First-principles data

Compound  Symmetry  Functional  G [GPa]  Young modulus [GPa]  measured
LiTi3Te6  P-31m  DFT-LDA  26  63  -
NTi  -  r²SCAN  202  495  shear modulus = 192 GPa (cubic), Young's modulus = 343 GPa
Bi4CdSe7  C2/m  r²SCAN+rVV10  20  52  -
cubic NbOZr₃  Pm3̄m, No. 221  r²SCAN  63  166  -
tetragonal BaBi₂Mg  I4/mmm, No. 139  r²SCAN+rVV10  26  62  -
In5PbSb3Te  P1  r²SCAN+rVV10  19  48  -
orthorhombic GaMg₂N₄Sb  Pmn2₁, No. 31  r²SCAN+rVV10  74  189  -
V2SnC MAX phase  P63/mmc  GGA-PBEsol  79  201  -
orthorhombic BNd  Cmcm, No. 63  r²SCAN  28  73  -
Heusler Au2ZrIn  Fm-3m  r²SCAN  27  77  -
orthorhombic Ba₅In₂Sb₆  Pbam, No. 55  r²SCAN+rVV10  22  54  -
brownmillerite Ca₂Cr₂O₅  -  r²SCAN+U  66  171  -